Relaxed structures from a DFT study of P at the coincidence interface of W(001) with TiN(001)

They can include metastable forms and reference structures, such as a clean host or a free molecule. Learned potentials proposed many of the starting structures, and made any amorphous part.

A slab (N36PTi36W70), relaxed in r2SCAN with the first 26 atoms held:
143
Lattice="6.3378 6.3378 0 -6.3378 6.3378 0 0 0 34.14" pbc="T T F"
N 4.22 8.4 12.74
Ti -2.116 4.141 12.835
Ti 2.026 4.206 12.84
N -2.119 6.201 12.781
Ti 0.068 2.067 12.921
N -0.037 4.132 12.942
Ti -4.272 6.193 12.874
Ti 0.036 6.19 12.873
Ti 2.041 8.398 12.907
Ti 0.068 10.536 12.866
Ti 4.22 6.175 13.001
N 2.133 6.314 12.973
N 6.306 6.317 12.971
N -4.193 8.297 13.003
N -0.04 8.288 12.989
Ti -2.117 8.389 13.007
N 2.137 10.468 12.963
N -2.12 10.441 13.229
W -0.519 0.673 15.1
W -3.765 3.986 15.102
W -0.496 3.985 15.098
W 2.596 7.008 15.104
W -3.68 7.329 15.145
W -0.574 7.338 15.132
W 2.849 3.907 15.223
W -0.785 10.265 15.238
N -0.007 2.02 6.5
N -2.119 4.131 6.495
N 2.115 4.13 6.529
N -4.228 6.248 6.506
N -0.009 6.249 6.504
N 4.219 6.245 6.501
N -2.118 8.358 6.508
N 2.108 8.358 6.502
N -0.013 10.468 6.53
Ti 4.219 8.357 6.644
Ti -0.006 4.13 6.667
Ti -2.119 6.245 6.653
Ti 2.111 6.245 6.678
Ti -4.227 8.356 6.68
Ti -0.009 8.357 6.681
Ti -2.118 10.47 6.691
Ti 2.108 10.469 6.669
Ti -0.009 12.583 6.679
N -2.118 6.247 8.645
N 4.22 8.356 8.639
Ti 0.002 2.018 8.665
Ti -2.119 4.134 8.656
N -0.006 4.13 8.655
Ti 2.104 4.137 8.713
Ti -4.238 6.242 8.677
Ti 0.003 6.242 8.675
N 2.112 6.248 8.68
Ti 4.22 6.243 8.66
N -4.227 8.36 8.685
Ti -2.119 8.359 8.667
N -0.009 8.36 8.684
Ti 2.1 8.357 8.668
N -2.117 10.471 8.699
Ti -0.002 10.474 8.714
N 2.107 10.469 8.659
N -0.01 12.585 8.683
Ti -0.019 4.121 10.746
N 0.006 2.024 10.804
N -2.119 4.133 10.767
N 2.114 4.133 10.808
N -4.233 6.246 10.793
N -0.003 6.246 10.791
N 4.22 6.23 10.835
Ti -2.118 6.289 10.802
Ti 2.136 6.277 10.795
Ti -4.197 8.348 10.819
Ti -0.041 8.347 10.816
Ti 4.224 8.325 10.817
N -2.118 8.374 10.847
N 2.097 8.361 10.803
Ti -2.116 10.46 10.843
N -0.012 10.47 10.82
Ti 2.116 10.46 10.755
Ti -0.034 12.615 10.8
W -2.131 2.387 16.594
W 1.02 2.395 16.636
W -5.286 5.554 16.625
W -2.129 5.564 16.599
W 1.025 5.553 16.619
W 1.056 8.736 16.638
W 4.203 5.592 16.711
W -2.13 8.706 16.776
W -3.706 3.978 18.247
W -0.557 3.978 18.245
W -0.542 0.818 18.255
W 2.608 3.982 18.279
W -3.724 7.13 18.266
W -0.536 7.132 18.262
W 2.617 7.156 18.259
W -0.531 10.321 18.283
W -2.131 2.396 19.811
W 1.033 2.393 19.828
W -5.296 5.562 19.833
W -2.13 5.558 19.817
W 1.037 5.563 19.826
W 4.209 5.57 19.843
W 1.046 8.731 19.833
W -2.129 8.73 19.859
W -0.544 0.811 21.412
W -3.711 3.979 21.423
W -0.551 3.978 21.418
W 2.622 3.979 21.418
W -3.715 7.146 21.424
W -0.543 7.147 21.414
W 2.624 7.149 21.423
W -0.543 10.317 21.423
W -2.127 2.396 22.995
W 1.031 2.395 22.994
W -5.288 5.563 23.015
W -2.127 5.563 22.997
W 1.03 5.564 22.992
W 4.212 5.565 22.999
W -2.125 8.73 23.004
W 1.05 8.733 23.014
W -0.541 0.818 24.551
W -3.687 3.98 24.579
W -0.577 3.98 24.604
W 2.616 3.979 24.564
W -3.72 7.14 24.595
W -0.541 7.142 24.551
W 2.616 7.157 24.595
W -0.53 10.317 24.577
W 4.216 5.577 26.13
W -2.121 8.722 26.133
W -2.095 2.336 26.19
W 1.005 2.416 26.153
W 1.006 5.545 26.152
W -5.292 5.574 26.22
W -2.096 5.624 26.193
W 1.048 8.724 26.22
P -3.638 3.979 27.241
W -0.471 0.704 27.586
W -0.468 7.255 27.584
W 2.823 3.98 27.655
W 2.498 6.818 27.657
W -3.844 7.478 27.657
W -0.858 10.322 27.667

A slab (N36Ti36W71), relaxed in r2SCAN with the first 26 atoms held:
143
Lattice="6.3378 6.3378 0 -6.3378 6.3378 0 0 0 34.14" pbc="T T F"
N 4.22 8.4 12.74
Ti -2.116 4.141 12.835
Ti 2.026 4.206 12.84
N -2.119 6.201 12.781
Ti 0.068 2.067 12.921
N -0.037 4.132 12.942
Ti -4.272 6.193 12.874
Ti 0.036 6.19 12.873
Ti 2.041 8.398 12.907
Ti 0.068 10.536 12.866
Ti 4.22 6.175 13.001
N 2.133 6.314 12.973
N 6.306 6.317 12.971
N -4.193 8.297 13.003
N -0.04 8.288 12.989
Ti -2.117 8.389 13.007
N 2.137 10.468 12.963
N -2.12 10.441 13.229
W -0.519 0.673 15.1
W -3.765 3.986 15.102
W -0.496 3.985 15.098
W 2.596 7.008 15.104
W -3.68 7.329 15.145
W -0.574 7.338 15.132
W 2.849 3.907 15.223
W -0.785 10.265 15.238
N -0.005 2.019 6.5
N -2.117 4.13 6.495
N 2.116 4.129 6.529
N -4.227 6.247 6.506
N -0.007 6.248 6.504
N 4.221 6.244 6.501
N -2.117 8.356 6.508
N 2.11 8.357 6.502
N -0.011 10.467 6.53
Ti 4.221 8.356 6.644
Ti -0.004 4.13 6.667
Ti -2.117 6.245 6.652
Ti 2.113 6.244 6.678
Ti -4.226 8.356 6.68
Ti -0.007 8.356 6.681
Ti -2.116 10.469 6.691
Ti 2.109 10.469 6.669
Ti -0.008 12.582 6.679
N -2.117 6.246 8.645
N 4.221 8.356 8.639
Ti 0.003 2.018 8.665
Ti -2.118 4.134 8.656
N -0.005 4.129 8.655
Ti 2.106 4.136 8.713
Ti -4.237 6.241 8.677
Ti 0.004 6.241 8.675
N 2.114 6.247 8.68
Ti 4.221 6.242 8.66
N -4.226 8.359 8.685
Ti -2.117 8.358 8.667
N -0.008 8.359 8.685
Ti 2.101 8.357 8.668
N -2.116 10.47 8.699
Ti -0.001 10.474 8.714
N 2.108 10.468 8.659
N -0.009 12.584 8.683
Ti -0.018 4.121 10.746
N 0.007 2.024 10.804
N -2.118 4.133 10.767
N 2.114 4.133 10.808
N -4.233 6.245 10.793
N -0.003 6.246 10.791
N 4.22 6.23 10.835
Ti -2.117 6.289 10.802
Ti 2.136 6.277 10.796
Ti -4.197 8.348 10.819
Ti -0.04 8.347 10.816
Ti 4.224 8.325 10.817
N -2.118 8.374 10.847
N 2.097 8.361 10.803
Ti -2.115 10.46 10.844
N -0.011 10.47 10.82
Ti 2.116 10.46 10.756
Ti -0.033 12.614 10.8
W -2.133 2.386 16.596
W 1.016 2.395 16.635
W -5.29 5.553 16.626
W -2.132 5.564 16.601
W 1.022 5.552 16.618
W 1.053 8.735 16.639
W 4.2 5.591 16.71
W -2.133 8.705 16.776
W -3.711 3.976 18.243
W -0.563 3.976 18.247
W -0.547 0.816 18.255
W 2.603 3.98 18.28
W -3.728 7.128 18.267
W -0.541 7.13 18.262
W 2.612 7.155 18.259
W -0.537 10.319 18.284
W -2.138 2.394 19.815
W 1.026 2.39 19.827
W -5.303 5.559 19.833
W -2.137 5.556 19.821
W 1.029 5.561 19.826
W 4.202 5.567 19.844
W 1.038 8.729 19.833
W -2.137 8.727 19.86
W -0.551 0.807 21.411
W -3.721 3.975 21.408
W -0.558 3.975 21.42
W 2.614 3.976 21.422
W -3.724 7.142 21.424
W -0.551 7.144 21.412
W 2.615 7.147 21.421
W -0.553 10.314 21.424
W -2.134 2.395 23.002
W 1.025 2.391 22.988
W -5.303 5.56 23.008
W -2.135 5.556 23.003
W 1.024 5.56 22.988
W 4.197 5.562 22.999
W -2.14 8.727 23.004
W 1.035 8.728 23.006
W -0.55 0.819 24.56
W -3.693 3.974 24.558
W -0.576 3.975 24.611
W 2.606 3.975 24.571
W -3.73 7.132 24.591
W -0.549 7.132 24.559
W 2.606 7.157 24.589
W -0.555 10.313 24.574
W 1.001 2.396 26.146
W 1.002 5.555 26.148
W 4.198 5.592 26.145
W -2.133 8.698 26.147
W -2.143 2.393 26.219
W -5.273 5.528 26.197
W -2.142 5.558 26.22
W 1.062 8.759 26.198
W -0.418 0.67 27.602
W -3.675 3.974 27.578
W 2.823 3.965 27.635
W 2.437 6.966 27.627
W -3.907 7.33 27.634
W -0.427 7.272 27.599
W -0.839 10.327 27.641
